Computed values

We ran LAK + Landauer transport on Zn substituting for Ni at the Σ5 (310)[001] symmetric tilt grain boundary in CsCl-type NiAl (1.29 solute atoms per nm²) (remark: the same calculation in r2SCAN missed its lab check on pure metals' clean boundaries; may not be converged) and found that its solute-induced increase in specific grain boundary resistance is 0.021 fΩ m², its areal resistance is 0.616 fΩ m², its average reflection probability R is 38.1 % and its conductance per area from the Landauer formula is 0.6182 ×10¹⁵ S/m². We ran PBEsol + Landauer transport on N at the Σ9 (114)[1-10] symmetric tilt grain boundary in bcc Mo (interstitial, 4.75 solute atoms per nm²) (remark: the same calculation in r2SCAN missed its lab check on pure metals' clean boundaries) and found that its solute-induced increase in specific grain boundary resistance is 0.223 fΩ m², its areal resistance is 1.06 fΩ m², its average reflection probability R is 57.4 % and its conductance per area from the Landauer formula is 0.5392 ×10¹⁵ S/m². We ran LAK + Landauer transport on W at the Σ3(111)[1-10] symmetric tilt CTB of fcc Cu (dopant on Cu site, 1.51 dopant atoms/nm²) (remark: the same calculation in r2SCAN missed its lab check on pure metals' clean boundaries; the solute hardly binds there; the solute's site lies off the boundary plane; may not be converged) and found that its solute-induced increase in specific grain boundary resistance is 0.487 fΩ m², its areal resistance is 0.512 fΩ m², its average reflection probability R is 36.4 % and its conductance per area from the Landauer formula is 0.7095 ×10¹⁵ S/m². When N at the Σ5 [001] symmetric tilt grain boundary with (310) boundary plane in fcc Rh (interstitial solute, N/A = 1.09 nm⁻²) is calculated with LAK + Landauer transport (remark: the same calculation in r2SCAN missed its lab check on pure metals' clean boundaries; may not be converged), the solute-induced increase in specific grain boundary resistance is 0.012 fΩ m², the areal resistance is 0.514 fΩ m², the average reflection probability R is 55.0 % and the conductance per area from the Landauer formula is 1.071 ×10¹⁵ S/m². When the Σ7 (321) symmetric tilt boundary about [-111] in CsCl-type RuAl with chlorine in place of aluminum (3.0 solute atoms/nm²) is calculated with PBEsol + Landauer transport (remark: the same calculation in r2SCAN missed its lab check on pure metals' clean boundaries; the solute changed the boundary's structure; may not be converged), the solute-induced increase in specific grain boundary resistance is 0.46 fΩ m², the areal resistance is 1.53 fΩ m², the average reflection probability R is 67.6 % and the conductance per area from the Landauer formula is 0.4428 ×10¹⁵ S/m². When Ti at the Σ5 [001] symmetric tilt grain boundary with (310) boundary plane in fcc Ir (dopant on Ir site, 1.07 dopant atoms/nm²) is calculated with LAK + Landauer transport (remark: the same calculation in r2SCAN missed its lab check on pure metals' clean boundaries; may not be converged), the solute-induced increase in specific grain boundary resistance is 0.057 fΩ m², the areal resistance is 0.876 fΩ m², the average reflection probability R is 63.8 % and the conductance per area from the Landauer formula is 0.7282 ×10¹⁵ S/m². We ran PBEsol + Landauer transport on interstitial C at the asymmetric 61.9° grain boundary (1 -5 5)/(-7 -1 1) (Σ17) in fluorite CoSi2 (site ranked 35 of 107 from the most stable by a learned potential, 0.99 solute atoms per nm²) (remark: the same calculation in r2SCAN missed its lab check on pure metals' clean boundaries; it moved off that site as it relaxed; may depend on the cell's size; may not be converged) and found that its solute-induced increase in specific grain boundary resistance is 0.21 fΩ m², its areal resistance is 3.07 fΩ m², its ⟨R⟩ for electrons impinging from the (1 -5 5) grain is 71.3 %, its ⟨R⟩ for electrons impinging from the (-7 -1 1) grain is 71.1 % and its conductance per area from the Landauer formula is 0.2316 ×10¹⁵ S/m². We ran LAK + Landauer transport on nitrogen occupying interstitial sites at the (111) twin boundary of MnP-structured NiSi (0.88 solute atoms/nm²) (remark: the same calculation in r2SCAN missed its lab check on pure metals' clean boundaries; may not be converged) and found that its solute-induced increase in specific grain boundary resistance is -0.090 fΩ m², its areal resistance is 1.54 fΩ m², its average reflection probability R is 48.2 % and its conductance per area from the Landauer formula is 0.3142 ×10¹⁵ S/m². When B at the (10-11)[1-210] symmetric tilt grain boundary in hcp Ru (interstitial, 2.53 solute atoms per nm²) is calculated with LAK + Landauer transport (remark: the same calculation in r2SCAN missed its lab check on pure metals' clean boundaries; may not be converged), the solute-induced increase in specific grain boundary resistance is 0.172 fΩ m², the areal resistance is 0.460 fΩ m², the average reflection probability R is 42.8 % and the conductance per area from the Landauer formula is 0.9312 ×10¹⁵ S/m².